First-principles data

PBEsol predicts that a neutral germanium-on-aluminum antisite (Ge_Al) in NaAlGe (P4/nmm) (relative to the pure elements, supercell of 24 atoms) (remark: doubtful: it includes the strain energy of another functional's geometry) has a formation energy of 0.54 eV.

WC predicts that a neutral oxygen vacancy (V_O) (site 2 of 2) in YInO₃ (R32) (relative to the pure elements, supercell of 30 atoms) (remark: doubtful: it includes the strain energy of another functional's geometry) has a formation energy of 4.24 eV.

PBEsol gives a neutral nickel vacancy (V_Ni) (site 1 of 2) in Ti₆Ni₇Ga₁₆ (Fm3̄m) (29-atom host supercell) a mean outward shift of the defect site's first shell of neighbours of -0.125 Å and a largest shift of a host atom of 0.215 Å.

PBE+D3 gives a freestanding sheet of MgZnCl₄ (C2/m) (1-layer-thick film) an ionization energy of 7.90 eV.

PBE+D3(BJ) gives a neutral Ga interstitial in InGaAl2Se6 (P1) (30-atom cell, from the pure elements) (remark: doubtful: it includes the strain energy of another functional's geometry) a formation energy of 0.85 eV.

PET-OMAD-S (machine-learned potential) predicts that Zr₃CN₂ (P3̄m1) has a bulk modulus of 229 GPa.

HSE06@PBE predicts that a neutral Si vacancy (site 1 of 2) in LaSi2TaO8 (I-4m2) (36-atom cell) has a calculated widest gap near the Fermi level of 3.931 eV and a calculated gap between filled and empty levels of 3.931 eV.

PBEsol predicts that Pb₈SeS₃Te₄ (R3̄m) has a density of 8.196 g/cm³, a mean distance to the nearest neighbour of 3.043 Å, a lattice constant a of 8.763 Å, a lattice constant c of 21.41 Å, a mean distance from Se to its 6 nearest neighbours of 3.033 Å and a mean distance from S to its 6 nearest neighbours of 2.989 Å.

PBE gives a neutral titanium-on-zirconium antisite (Ti_Zr) in TiZrN₂ (R3̄m) (28-atom host supercell) a density of states within about 0.4 eV of the Fermi level of 0.427 states/eV per atom.

LDA gives chlorine replacing carbon (Cl_C) in Nb₂WCN₂ (P3m1) (site fraction 1/4) a density of states within about 0.4 eV of the Fermi level of 0.230 states/eV per atom.

PBEsol predicts that a neutral strontium vacancy (V_Sr) in double perovskite Sr₂AlTaO₆ (Fm3̄m) (relative to the pure elements, supercell of 40 atoms) has a formation energy of 8.60 eV.

PBE gives Si7C (R3) a density of states within about 0.4 eV of the Fermi level of 0.151 states/eV per atom.

r2SCAN gives the (100) surface plane of Si₃C₂Ge (I4̄m2) (4.9 Å slab) a mean distance to the nearest neighbour of 1.948 Å, a distance between the film's outermost nuclei of 4.608 Å and a shortest distance between two atoms of 1.824 Å.

PBE predicts that Mo₂GeSi₃ (Amm2) (remark: doubtful) has a density of states within about 0.2 eV of the Fermi level of 0.095 states/eV per atom.

PBEsol gives Ge₃C (P6̄m2) a bulk modulus of 90 GPa.

HSE06 predicts that the (100) surface plane of Cu₃BrI₂ (Imm2) (8.5 Å slab) has an electron affinity of 2.84 eV.

PBEsol predicts that the (11-20) surface of CuPt-ordered InGaSb2 (R3m) (4.5 Å film) has an electron affinity of 3.84 eV.

TPSS predicts that the neutral tellurium self-interstitial (Teᵢ) in MoSTe (P3̄m1) (relative to the pure elements, supercell of 36 atoms) (remark: doubtful: it includes the strain energy of another functional's geometry) has a formation energy of 2.43 eV.

PBEsol predicts that Ge substituting for Sb (site 1 of 2) in SrEuMg4Sb4 (P2/m) (25% Ge) has a lattice constant a of 7.553 Å, a lattice constant b of 4.587 Å, a lattice constant c of 8.024 Å, a mean distance from the doped site to its 4 nearest neighbours of 2.727 Å and a change in volume per atom of -4.176 %.

PBE predicts that HfTa2Mo3C6 (Pm) has a density of states within about 0.4 eV of the Fermi level of 0.410 states/eV per atom.

HSE06 predicts that iron replacing tungsten (Fe_W) in WMoS₂Se₂ (P3m1) (site fraction 1/4) has a net spin moment of the cell of 2 μB and a largest spin moment on one atom of 3.006 μB.

MACE-MPA-0 (machine-learned potential) predicts that Ba4HfTiZr2O12 (I4/mmm) has a bulk modulus of 156 GPa.

PBEsol gives Ge₂SiN₄ (Pm) a calculated widest gap near the Fermi level of 2.846 eV and a calculated gap between filled and empty levels of 2.846 eV.

PW91 predicts that the (100) surface of ScAuGe (P4/nmm) (11.9 Å film) (remark: doubtful: it includes the strain energy of another functional's geometry) has a surface energy of 0.76 J/m².

PBE predicts that the (112̄0) surface plane of In₃NPAs (P3m1) (6.0 Å slab) has a calculated band gap of 0.53 eV.

vdW-DF-cx predicts that the (11-20) surface of RhCo (P-6m2) (5.2 Å film) (remark: doubtful: it includes the strain energy of another functional's geometry) has a surface energy of 3.10 J/m².

WC gives Mg₈O₇N (P4/mmm) (large pair separation) a net spin moment of the cell of 2 μB and a largest spin moment on one atom of 0.549 μB.

PBEsol predicts that fluorine replacing oxygen (F_O) in OICl (R3̄) (site fraction 1/12) has a lattice constant a of 16.01 Å, a lattice constant c of 6.503 Å, a mean distance from the doped site to its nearest neighbour of 2.315 Å and a change in volume per atom of 3.817 %.

PBE predicts that the (112̄0) surface plane of Ga₂AlP₃ (P3m1) (5.8 Å slab) has a calculated band gap of 0.54 eV.

PBEsol predicts that a neutral indium-on-hafnium antisite (In_Hf) in Hf₃InN₄ (Pm3̄m) (64-atom host supercell) (remark: doubtful) has a density of states within about 0.4 eV of the Fermi level of 0.327 states/eV per atom.

r2SCAN gives a (0001) film of TaMo4 (about 14 Å thick ({111} on the underlying cubic axes), with Nb for the outermost Mo) a density of states within about 0.2 eV of the Fermi level of 0.595 states/eV per atom.

LDA gives rock-salt ZrN (Fm3̄m) a density of states within about 0.2 eV of the Fermi level of 0.336 states/eV per atom and a mean Fermi velocity of 10.16 10⁵ m/s.